compound  system  functional  remark  result
otherwise H-covered Si(001)-2×1  reaction SnH3* → SnH* + H2(g) (elimination from an adsorbed fragment; the group's H leaves with one of its own H atoms) at the two atoms of one dimer (Ge-SnH3 and Ge-H), 2.36 nm² cell  transition-state theory on RPBE//r2SCAN+rVV10  not checked against measurements; a higher saddle may lie on the way; the surface rearranged as it relaxed  base-10 logarithm of the barrier-crossing rate constant in s⁻¹ at 400 °C 3.4; base-10 logarithm of the barrier-crossing rate constant in s⁻¹ at 600 °C 5.5; base-10 logarithm of the barrier-crossing rate constant in s⁻¹ at 800 °C 6.9; base-10 logarithm of the barrier-crossing rate constant in s⁻¹ at 1000 °C 7.8
clean Si(001)-2×1, strained by +3.0% in its plane  reaction SiHCl3(g) → SiHCl2* + Cl* (dissociative adsorption; the two halves go to the two atoms of one dimer) at whichever two nearby dimer atoms give the lowest path (bare Si and bare Si), 2.51 nm² cell  transition-state theory on r2SCAN+rVV10  this method missed its lab check on barriers; a barrierless path may exist  log10 of the surface reaction rate constant in s⁻¹, starting from the adsorbed state, at 800 °C 11.3; log10 of the surface reaction rate constant in s⁻¹, starting from the adsorbed state, at 1000 °C 11.4
amorphous SiO2 with a surface OH concentration of 4.1 per nm²  reaction O-H* + (O)2BCl* → (O)3B* + HCl (later ligand exchange; following O-H* + BCl3 → O-BCl2* + HCl and then O-H* + O-BCl2* → (O)2BCl* + HCl; the grafted B is bonded to two O of the surface), surface cell area 1.45 nm²  transition-state theory on RPBE//r2SCAN+rVV10  r2SCAN+rVV10 missed its lab check on barriers; may be largely strain; one patch of a glass that a learned potential made  log10 k (s⁻¹) for barrier crossing from the initial state of the path, 100 °C -12.8; log10 k (s⁻¹) for barrier crossing from the initial state of the path, 200 °C -7.5; log10 k (s⁻¹) for barrier crossing from the initial state of the path, 300 °C -4.1; log10 k (s⁻¹) for barrier crossing from the initial state of the path, 400 °C -1.7